First-principles data

Cd2ZnS2Te (P3m1, No. 156), (11-20)-oriented surface, 10.4 Å film; vdW-DF2; ionization energy: 5.50 eV
LaAsS (Pnma, No. 62), As_S^0, 48-atom cell; HSE06 (remark: doubtful: the k-points may have missed a band edge, or a crossing of bands); calculated ε(lowest unoccupied) − ε(highest occupied): 0.025 eV
Mn2Fe3Pt2Ni3 (P4mm), (110) surface, 3.7 Å film; HSEsol (remark: not the ground state; doubtful: it includes the strain energy of another functional's geometry); surface energy: 2.06 J/m^2
La3IrPt (C2/m), (100) surface, 14.2 Å film; HSE06; WF: 2.65 eV
YZrP2 (R-3m); r²SCAN; density of states within about 0.2 eV of the Fermi energy: 0.374 states/eV per atom; mean Fermi velocity ⟨v_F⟩: 6.520 10⁵ m/s
strontium zinc antimonide (SrZnSb2) (P4/nmm, No. 129), Sb_Zn^0, 32-atom cell; r²SCAN; average outward movement of the atoms coordinating the defect site: 0.142 angstrom; maximum atomic displacement in the host lattice: 0.189 angstrom
intermetallic W3AgRh8 (P-1, No. 2), middle pair; PET-MAD-S 1.6 (machine-learned potential); energy change ΔE on forming the pair from isolated defects: -0.014 eV
Zn2SeMoO7 (P2_1, No. 4), N_O (site 6 of 7), 1 in 28; PBEsol; ΔE_sub: 4.87 eV
intermetallic Co2PtNi3Al6 (P2/m, No. 10), (100)-oriented surface, 12.2 Å film; HSE06 (remark: doubtful: it includes the strain energy of another functional's geometry); surface energy: 1.86 J/m^2
Hf3NbAl2C2 (P3m1), (11-20) surface, 4.8 Å film; HISS; density of states within about 0.2 eV of the Fermi energy: 0.502 states/eV per atom
hafnium iron boride (HfFeB4) (Cmmm, No. 65), C_i^0, 24-atom cell; r²SCAN+rVV10; density of states within about 0.4 eV of the Fermi energy: 0.336 states/eV per atom
hexagonal zinc metatitanate; HSE06; calculated energy band gap: 4.86 eV; vs experiment: band gap = 3.1 eV
intermetallic VPd3, (111) thin film, about 11 Å thick; PBEsol+DMFT; largest lasting magnetic moment of any d shell in the paramagnetic regime: 2.460 Bohr magnetons; maximum equal-time d-shell moment: 2.860 Bohr magnetons
gadolinium cobalt boride (GdCo2B2) (I4/mmm, No. 139), (101)-oriented surface, 9.9 Å film; PBEsol; density of states within about 0.2 eV of the Fermi energy: 0.521 states/eV per atom; spin polarization ratio near the Fermi energy: 6.86 %; largest local magnetic moment (spin contribution): 6.992 Bohr magnetons
cobalt platinum oxide (CoPt2O6) (P-31m, No. 162); PBEsol; softest optical mode frequency at q = 0 (negative if unstable): 155.8 cm^-1
ordered Ga0.8Al0.2As0.6Sb0.4 (Cm, No. 8), Al_i^0, 30-atom cell, from the pure elements; r²SCAN+rVV10 (remark: doubtful: it includes the strain energy of another functional's geometry); ΔE_f: 2.91 eV
calcium cobalt antimonide (CaCo2Sb2) (I4/mmm, No. 139), (100)-oriented surface, 8.5 Å film; HSE06; WF: 4.51 eV
intermetallic Au2Ag7 (P-31m, No. 162); r²SCAN+D4; density of states within about 0.4 eV of the Fermi energy: 0.242 states/eV per atom
silver aluminum fluoride (Ag2AlF5), (010) thin film, about 14 Å thick (on the ordered crystal's own axes), with H for the outermost F; HSE06; E_vac − E_CBM: 3.99 eV
Zr5Te6 (P-3m1), Sb substituting for Zr (site 1 of 4), 1 in 15; SOGGA11 (remark: doubtful: it includes the strain energy of another functional's geometry); ΔE_sub: 3.74 eV
Y4ON (F222, No. 22); r²SCAN; density: 5.205 g/cc; average nearest-neighbor distance: 2.402 angstrom; O–neighbour distance averaged over the 6 closest atoms: 2.446 angstrom; N–neighbour distance averaged over the 6 closest atoms: 2.415 angstrom
intermetallic Ta5W2 (R-3m, No. 166); HISS; density of states within about 0.4 eV of the Fermi energy: 0.691 states/eV per atom
AuIn2 (I4/mcm); r²SCAN; bulk modulus B: 74 GPa
ruthenium aluminum phosphide (Ru2AlP) (Cmcm, No. 63), (100)-oriented surface, 4.6 Å film; SOGGA (remark: doubtful: it includes the strain energy of another functional's geometry); surface energy: 2.62 J/m^2